First-principles data

| Compound | Symmetry | Case | Theory | Result |
|---|---|---|---|---|
| Na9Ga4 | Cmcm | - | PET-OMat-S (machine-learned potential) | lowest zone-center optical phonon frequency (negative if imaginary) 15.24 1/cm |
| ScAlN2 | I41/amd | -0.8% (001) biaxial strain | DFT-PBEsol | strain-induced change in total energy 1.942 meV per atom; mean in-plane normal stress in the tension-positive convention -3.497 GPa |
| Hf5N5O2 | C2/m | +0.8% biaxial strain in the (001) plane | DFT-PBE | V/N 11.8 Å³/atom |
| Ca2ZrHfO6 | P4/mmm | - | DFT-PBE | theoretical density 5.274 g/cc; average nearest-neighbor distance 2.230 Å; unit-cell edge length a 4.125 Å; cell parameter along the c axis 8.251 Å; average distance from the Ca site to its 12 nearest neighbors 2.917 Å |
| Cs2Ge2Cl3Br3 | Cm | - | SevenNet-0 (machine-learned potential) | V/N 37.6 Å³/atom |
| BeZnSe2 | I-42d | - | DFT-PBE | lowest zone-center optical phonon frequency (negative if imaginary) 85.21 1/cm; average electronic part of the relative permittivity 6.608; orientationally averaged refractive index in the long-wavelength limit 2.571; linear birefringence (e-ray index minus o-ray index) -0.040 |
| WSnS4 | P3m1 | - | rev-vdW-DF2 | average DOS within approximately ±0.2 eV of the Fermi level 0.230 states/eV per atom |
| InSbCl3I3 | P3 | lattice parameters set to BiSbCl3I3 values | HSE06@PBE | calculated Eg^dir 3.008 eV |
| La2Cu2Ag | P4/mbm | - | DFT-PBE | V/N 23.7 Å³/atom |
| Rb2SiBrI5 | I4mm | - | DFT-r2SCAN | calculated Eg^dir 0.530 eV |
| FeZnTi2O6 | P1 | - | PBE+U | unit-cell edge length a 5.120 Å; lattice parameter b 5.131 Å; cell parameter along the c axis 5.552 Å |
| MoV2 | Fd-3m | - | DFT-r2SCAN | bulk modulus K 226 GPa |